Computed values

HfZr3S8 in R-3m was studied in rev-vdW-DF2, where its E_f equals -1.71 eV atom⁻¹.

Mg2LaAs2 in P-3m1, No. 164 was studied in PBEsol, where its E_f equals -0.94 eV atom⁻¹.

Within PBEsol, AgIn8 in I4/mmm, No. 139 is found to have an E_f of 0.02 eV atom⁻¹.

Nb3Co2RuSi3 in Amm2 was studied in MACE-MPA-0 (machine-learned potential), where its E_f equals -0.66 eV atom⁻¹.